Simulation summary

* β-Si3N4(10-10) with 4.5 NH2/nm² and 4.5 NH/nm², band of the antisymmetric N-H stretch of hydrogen-bonded NH2 bonded to Si (2 modes per cell) at the reacting site before the step N-H* + SiMe3(NMe2) → N-SiMe3* + HNMe2, 1.3 nm² per periodic cell: r2SCAN+rVV10 (remark: such values missed their lab check in r2SCAN+rVV10) ω_harm (intensity-weighted mean) 3532 cm^-1, harmonic band position after H → D exchange 2598 cm^-1
* OH-terminated α-cristobalite SiO2(101) with 4.9 single Si-OH groups per nm², band of the antisymmetric C-H stretch of CH3 bonded to N (the lower in wavenumber of 2 such; 6 modes per cell) at the reacting site after the step O-H* + HfCp(NMe2)3 → O-Hf(NMe2)3* + CpH, 1.6 nm² per periodic cell: rev-vdW-DF2 (remark: such values missed their lab check in r2SCAN+rVV10; the product may have lower forms) ω_harm (intensity-weighted mean) 2894 cm^-1
* (2×1) reconstruction of clean Si(001), band of the antisymmetric Sn-H stretch of SnH3 bonded to Ge (one mode per cell) at the reacting site after the step SnH4(g) → SnH3* + H* (at neighbouring atoms of two dimers in one row (bare Ge and bare Ge)), 2.4 nm² per periodic cell: DFT-PBEsol (remark: the product may have lower forms) vibrational frequency in the harmonic approximation 1889 cm^-1
* clean Ge(100)-p(2×2) with buckled dimers, band of the Ge-N stretch of N bonded to two C and Ge (one mode per cell) at the reacting site after the step Hf(NMe2)4 → Hf(NMe2)3* + NMe2*, 1.3 nm² per periodic cell: rev-vdW-DF2 (remark: the product may have lower forms) vibrational frequency in the harmonic approximation 522 cm^-1
* HfO2 (Pca21), interstitial H next to interstitial O, charge -1, at a 3-fold site of O, C1 symmetry, local vibrational mode: the 3rd highest of 3, a bend or wag of H across its bond to O: HSE06 at r2SCAN's lattice vibrational frequency in the harmonic approximation 926 cm^-1
* clean (110) surface of molybdenum, band of the antisymmetric N-H stretch of NH2 bonded to two Mo (2 modes per cell) at the reacting site after the step N2H4 → NH2* + NH2* (N2H4 dissociates at its N-N bond), 1.1 nm² per periodic cell: rev-vdW-DF2 (remark: such values missed their lab check in r2SCAN+rVV10; the product may have lower forms) ω_harm (intensity-weighted mean) 3384 cm^-1
* wurtzite GaN (No. 186), S at the N position neighboring Sc at the Ga position, charge +1, C3v symmetry, local vibrational mode: the highest of 2, 2-fold degenerate, in a phonon gap: DFT-r2SCAN (remark: its lab check passed, but had no case like this) vibrational frequency in the harmonic approximation 397 cm^-1, ω_harm (³²S → ³⁴S at the defect S atom) 388 cm^-1
* clean (0001) surface of ruthenium, band of the C-O stretch of O bonded to C and Ru (the lower in wavenumber of 2 such; one mode per cell) at the reacting site before the step W(CO)5* → W(CO)4* + CO* (earlier: W(CO)6 dissociates at its bond to CO), 1.0 nm² per periodic cell: rev-vdW-DF2 (remark: such values missed their lab check in r2SCAN+rVV10) vibrational frequency in the harmonic approximation 1469 cm^-1
* hydroxylated hexagonal La2O3(0001), with 10.0 OH per nm², gain peak (mostly the O-H stretch of hydrogen-bonded OH bonded to three La) in the infrared difference spectrum (after less before, reacting groups only, field normal to the surface, 20 cm-1 line width) of the step O-H* + O-HfCl3* → (O)2HfCl2* + HCl (earlier: HfCl4 binds at O-H and loses Cl as HCl), 1.2 nm² cell: r2SCAN+rVV10 (remark: such values missed their lab check in r2SCAN+rVV10; one of several forms of this termination; the product may have lower forms) vibrational frequency in the harmonic approximation 3532 cm^-1